Simulation summary

- CdMgSeTe (No. 31): SCAN formation energy per atom -0.9 eV per atom
- YGeTeO6 (No. 149): RPA@r²SCAN formation energy per atom -2.0 eV per atom
- CoPd4Al5 (P4/mmm): PBEsol formation energy per atom -0.8 eV per atom
- Nb2GeSe2 (No. 166): r²SCAN+D3(BJ) formation energy per atom -0.6 eV per atom
- InGa3PSb3 (P3m1): r2SCAN formation energy per atom -0.2 eV per atom
- Mg2NiO4 (No. 74): PBEsol formation energy per atom -1.9 eV per atom
- Bi4SnSe4 (C2/m): PET-OMat-S (machine-learned potential) formation energy per atom -0.2 eV per atom
- CsBrF2 (P63/mmc): r²SCAN+D3(BJ) (remark: doubtful: it includes the strain energy of another functional's geometry) formation energy per atom -2.0 eV per atom
- Bi2Sb2STe5, 2D sheet: rev-vdW-DF2 (remark: doubtful: it includes the strain energy of another functional's geometry) formation energy per atom -0.1 eV per atom
- SnSe (P63/mmc): MACE-MPA-0 (machine-learned potential) formation energy per atom -0.4 eV per atom [lab value: SnSe (Pnma): formation enthalpy -88.7 kJ/mol (298.15 K)]
- ZrPtSnSe6 (No. 156): r²SCAN+rVV10 formation energy per atom -0.8 eV per atom
- Ti2CoPd2Si4 (No. 164): r²SCAN+rVV10 formation energy per atom -0.4 eV per atom